Computed values

Compound	Symmetry	Case	Method	Remark	Result
HfZr2Ag2N2	R-3m	-	r²SCAN	-	net magnetic moment μ 0.00 μB/atom
LaMgCo4	F-43m	-	r²SCAN	-	formation energy from the elements 0.10 eV atom⁻¹
Cs24Sn7As2Te23	P1	(100) slab	r²SCAN	-	E_surf 0.20 J/m2
NpHfC2	R-3m	(10-14) surface	RPBE	on (10−14), next to C and Np, at a higher saddle than the lowest, with the bond at 1.32 Å	ETS for N2 dissociation in RPBE 1.16 eV
NaAgSnTe2	Pnma	(102) slab	r²SCAN+rVV10	-	E_surf 0.34 J/m2
Sc2ZrMoN4	P-1	(1-21) surface	r²SCAN	-	E_surf 1.44 J/m2
Pt3InSn5	C2/c	-	r²SCAN	-	formation energy from the elements -0.49 eV atom⁻¹
CuGa3O5	P-6m2	-	r²SCAN+U+rVV10	-	ρ 6.13 g/cm^3; energy relative to competing phases 66 meV/atom
Sr2TiGeO6	P4/mmm	(001) surface	r²SCAN	-	E_surf 1.23 J/m2
HfMo2O8	C222	-	HSE06	-	average volume per atom 12.8 Å3/atom
Rb4SrZr8W52Bi8	P4/mmm	-	PBEsol	-	ρ 12.70 g/cm^3; energy relative to competing phases 101 meV/atom; N(EF) 0.44 per eV per atom
MoB2O4	I-42d	-	r²SCAN+U	-	max. atomic moment 2.33 μB; saturation magnetization 0.22 T; energy change from FM to the most stable non-FM ordering -49 meV per magnetic atom
Ba2Nb2O7	Pnma	-	HSE06	-	calculated direct gap Eg^dir 4.10 eV
Th2HgTe	Fm-3m	V_Hg^{0}	r²SCAN+rVV10	-	net moment change per monovacancy (ΔM_vac) 0.00 μB
NiNb4Se8	P6_3/mmc	-	r²SCAN	-	formation energy from the elements -0.95 eV atom⁻¹
Zn12TiS13	R3	-	HSE06	-	formation energy from the elements -0.98 eV atom⁻¹